Computed values

[r2SCAN+rVV10] a single Fe adatom on β-Si3N4(10-10) with 4.5 NH2 and 4.5 NH per nm², unreacted with the surface (remark: this method missed its lab check; may include a change of the surface itself; rests on an intact structure that is metastable against reacting with the surface): E_bind vs. free atom (> 0 if bound) = 1.27 eV
[r2SCAN+rVV10] single Mg atom adsorbed on monolayer 1T-PtSe2, not reacted with the substrate (remark: this method missed its lab check): E_bind vs. free atom (> 0 if bound) = 0.99 eV
[DFT-PBEsol] Sn monomer on Rh(111), not reacted with the substrate (remark: the same calculation in r2SCAN+rVV10 missed its lab check; the program warned about an electronic state): E_bind vs. free atom (> 0 if bound) = 5.02 eV
[HSE06+D3(BJ)//r2SCAN+rVV10] single W adatom on α-cristobalite SiO2(101) with 2.4 OSiMe3 and 2.4 OH per nm², not reacted with the substrate (remark: the same calculation in r2SCAN+rVV10 missed its lab check; may include a change of the surface itself; an atom lies within the surface; rests on an intact structure that is metastable against reacting with the surface): E_bind vs. free atom (> 0 if bound) = 0.68 eV
[HSE06+D3(BJ)//r2SCAN+rVV10] isolated Co adatom on clean m-WO3(001), not reacted with the substrate (remark: the same calculation in r2SCAN+rVV10 missed its lab check; may include a change of the surface itself; an atom lies within the surface): E_bind vs. free atom (> 0 if bound) = 3.49 eV
[RPBE] a single Pd adatom on Mo(110), with half a layer of O in threefold hollows (2×1), including any reaction with the surface (remark: the same calculation in r2SCAN+rVV10 missed its lab check; it reacts with the surface, and a lower structure may well be missing): E_bind vs. free atom (> 0 if bound) = 2.80 eV
[DFT-PBEsol] one Ru atom adsorbed on clean p(2×2)-reconstructed Si(100) with asymmetric dimers, including reactions with the surface (remark: the same calculation in r2SCAN+rVV10 missed its lab check; an atom lies within the surface; it reacts with the surface, and a lower structure may well be missing): E_bind vs. free atom (> 0 if bound) = 8.82 eV
[HSE06+D3(BJ)//r2SCAN+rVV10] single platinum adatom on a bare InP(110) surface, including reactions with the surface (remark: the same calculation in r2SCAN+rVV10 missed its lab check; an atom lies within the surface; it reacts with the surface, and a lower structure may well be missing): E_bind vs. free atom (> 0 if bound) = 5.21 eV